Computed values

Ga<sub>2</sub>Al<sub>4</sub>N<sub>3</sub>As<sub>3</sub> [P3m1]
functional: DFT (PBEsol)
minimum optical phonon frequency ω<sub>min</sub> at the Γ point (imaginary modes negative): 41.33 cm-1

BeHg<sub>3</sub>SeTe<sub>3</sub> [Amm2]
functional: DFT (PBEsol)
minimum optical phonon frequency ω<sub>min</sub> at the Γ point (imaginary modes negative): 18.04 cm-1

SrAl<sub>2</sub>O<sub>4</sub> [Ama2]
functional: rigid-ion Morse (force field)
minimum optical phonon frequency ω<sub>min</sub> at the Γ point (imaginary modes negative): -41.82 cm-1

C2N2O6S2 [C2/c]
functional: MACE-MPA-0+D3(BJ) (machine-learned potential)
remark: doubtful: it relaxed to a cell whose proportions differ from the given one's by over 8%
minimum optical phonon frequency ω<sub>min</sub> at the Γ point (imaginary modes negative): 27.16 cm-1

SrPdSn<sub>2</sub> [Cmcm]
functional: hybrid DFT (HSE06)
minimum optical phonon frequency ω<sub>min</sub> at the Γ point (imaginary modes negative): 44.98 cm-1

Zr<sub>2</sub>CuAl [P4/mmm]
functional: DFT (PBEsol)
minimum optical phonon frequency ω<sub>min</sub> at the Γ point (imaginary modes negative): 121.9 cm-1

Mn2Fe2Ni3 [Imm2]
functional: MACE-MPA-0 (machine-learned potential)
minimum optical phonon frequency ω<sub>min</sub> at the Γ point (imaginary modes negative): 78.00 cm-1

MgPbSe2 [I-42d]
functional: PET-OMAD-S (machine-learned potential)
minimum optical phonon frequency ω<sub>min</sub> at the Γ point (imaginary modes negative): 26.97 cm-1

SrCdSSe [R3m]
functional: DFT (r2SCAN)
minimum optical phonon frequency ω<sub>min</sub> at the Γ point (imaginary modes negative): 74.04 cm-1

WPtGe [Pnma]
functional: DFT (PBEsol)
minimum optical phonon frequency ω<sub>min</sub> at the Γ point (imaginary modes negative): 55.69 cm-1

MnIr<sub>2</sub>Zn [P4/mmm]
functional: DFT (PBEsol)
remark: not the ground state
minimum optical phonon frequency ω<sub>min</sub> at the Γ point (imaginary modes negative): 103.2 cm-1

LaLuSi2 [Amm2]
functional: DFT (PBEsol)
minimum optical phonon frequency ω<sub>min</sub> at the Γ point (imaginary modes negative): 109.1 cm-1

Au3Pd7 [C2/m]
functional: PET-OMAD-S (machine-learned potential)
minimum optical phonon frequency ω<sub>min</sub> at the Γ point (imaginary modes negative): 64.85 cm-1

YTaN<sub>2</sub>O [C2/m]
functional: MACE-MPA-0 (machine-learned potential)
minimum optical phonon frequency ω<sub>min</sub> at the Γ point (imaginary modes negative): -142.3 cm-1

NaAlSe<sub>2</sub> [I-42d]
functional: DFT (PBEsol)
minimum optical phonon frequency ω<sub>min</sub> at the Γ point (imaginary modes negative): 55.01 cm-1
orientationally averaged electronic relative permittivity ε<sub>r</sub>,∞: 4.869
zero-frequency electronic refractive index (directional average): 2.207
birefringence n<sub>∥</sub> − n<sub>⊥</sub> relative to the optic axis: -0.005

CoIrNiAl [Pmmm]
functional: PET-OMat-S (machine-learned potential)
minimum optical phonon frequency ω<sub>min</sub> at the Γ point (imaginary modes negative): 131.5 cm-1

CsPb2F5 [I4/mmm]
functional: r2SCAN+rVV10
minimum optical phonon frequency ω<sub>min</sub> at the Γ point (imaginary modes negative): 57.31 cm-1

MgIr<sub>2</sub>Al<sub>2</sub> [Pmmn]
functional: DFT (PBEsol)
minimum optical phonon frequency ω<sub>min</sub> at the Γ point (imaginary modes negative): 63.31 cm-1

Cd4ZnSeTe4 [I-4m2]
functional: DFT (PBEsol)
minimum optical phonon frequency ω<sub>min</sub> at the Γ point (imaginary modes negative): 29.58 cm-1

HfV4C4P [I4/mmm]
functional: MACE-MPA-0 (machine-learned potential)
minimum optical phonon frequency ω<sub>min</sub> at the Γ point (imaginary modes negative): -74.45 cm-1

Ru3Ge [Fm-3m]
functional: MACE-MPA-0 (machine-learned potential)
minimum optical phonon frequency ω<sub>min</sub> at the Γ point (imaginary modes negative): 109.2 cm-1

Ta<sub>3</sub>Cr<sub>5</sub> [Cmmm]
functional: PET-OMat-S (machine-learned potential)
minimum optical phonon frequency ω<sub>min</sub> at the Γ point (imaginary modes negative): 121.5 cm-1

VRuCoGa [P4mm]
functional: PET-OMat-S (machine-learned potential)
minimum optical phonon frequency ω<sub>min</sub> at the Γ point (imaginary modes negative): 151.5 cm-1

BaLa2Fe [R-3m]
functional: PET-OMat-S (machine-learned potential)
minimum optical phonon frequency ω<sub>min</sub> at the Γ point (imaginary modes negative): -53.04 cm-1